First-principles data

crystal & symmetry & theory & result & experimental value \\
\hline
Nb$_3$ScO$_6$ & P$\bar{6}$2m & r²SCAN & bulk modulus 180 GPa & - \\
Al$_2$MgAs$_2$S & Cmc2$_1$ & HSE06 & computed E$_{gap}$ 3.17 eV & - \\
Mo2B & I4/m & phonons alone in r2SCAN, at 300 K & electronic mean free path ℓ at T = 300 K calculated with r²SCAN 3.2 nm & - \\
Sn$_3$GaCa$_4$ & Pmm2 & r2SCAN, from the optical spectrum & plasma frequency ω$_p$ of the free electrons 2.38 eV & - \\
HgCs$_2$Ge & Cmcm & HSE06 & computed E$_{gap}$ 0.55 eV & - \\
GeIr$_2$Te$_3$ & P2$_1$ & r2SCAN+rVV10 & cell volume per atom 21.1 A^3/atom & - \\
GeTe & Cmc2$_1$ & r2SCAN+D4 & ρ 5.92 g/cc; formation energy ΔE$_{cp}$ relative to the most competing phases 35 meV/atom & GeTe (R3m): density = 6.19 g/cm³ (298 K) \\
PdNiO$_2$ & Pmmm & HSE06 & formation energy from the elements -0.88 eV atom⁻¹ & - \\